First-principles data

When FeNi5Zn2C2 (I4/mmm) is calculated with r2SCAN, the crystallographic density Dx is 8.093 g/cm3, the avg. NN distance rNN is 2.007 Å, the lattice parameter a is 5.306 Å, the c-axis length is 7.347 Å, the average distance d_avg from Fe to the 2 nearest atoms is 1.819 Å and the average distance d_avg from Ni to the 2 nearest atoms is 1.872 Å.

We ran DD-r²SCANH on KCuO (I4/mmm) (biaxially strained by +3% in the (001) plane, cell otherwise fixed) and found that its calculated direct gap Eg,dir is 3.922 eV.

We ran HSE06 on BaPb2V6O18 (C2) (+4.5% shear strain between [001] and [010]) and found that its wavenumber of the lowest-lying optical phonon at the Brillouin zone centre (negative if imaginary) is 21.70 1/cm.

When TiMoZn4 (F-43m) is calculated with r2SCAN, the resistivity ρ at 300 K is 45.2 μΩ·cm.

When cadmium orthogermanate (C2/m) is calculated with HSE06, the calculated direct gap Eg,dir is 1.988 eV.

We ran AM05 on SnPtGe (F-43m) and found that its mean density of states in a window of roughly ±0.2 eV centred on EF is 0.372 states/eV per atom, its Fermi velocity averaged over the Fermi surface is 8.289 10⁵ m/s, its GH is 20.47 GPa, its modulus of elasticity (Hill average) is 58.09 GPa, its elastic constant C11 is 154.3 GPa and its elastic constant C12 is 101.1 GPa.

When copper metasilicate (Pmma) (biaxially strained by +1% in the (001) plane, cell otherwise fixed) is calculated with LDA (remark: not the ground state), the largest single-site spin moment (m_max) is 0.640 μ_B.

We ran r2SCAN on In3Ga3P4Sb2 (P3m1) (lattice parameters set to In3Ga3As4Sb2 values) and found that its wavenumber of the lowest-lying optical phonon at the Brillouin zone centre (negative if imaginary) is 30.09 1/cm.

We ran mBJ on Cs2MoOF5 (I4mm) ((001) in-plane biaxial strain of -3.6%) and found that its largest single-site spin moment (m_max) is 0.933 μ_B.

When Ti6Fe4ZnIn (I4/mmm) is calculated with N12, the mean density of states in a window of roughly ±0.4 eV centred on EF is 0.772 states/eV per atom and the ΔE_mix vs. P4/mmm Ti3Fe2Zn and P4/mmm Ti3Fe2In is 10.21 meV atom⁻¹.

We ran HSE12s on SrRhAl6 (P4/mmm) and found that its calculated energy gap is 0.00 eV.

When ilmenite-type magnesium metagermanate ((10-10) in-plane biaxial strain of -1.5%) is calculated with MACE-MPA-0+D3(BJ) (machine-learned potential), the wavenumber of the lowest-lying optical phonon at the Brillouin zone centre (negative if imaginary) is 193.3 1/cm.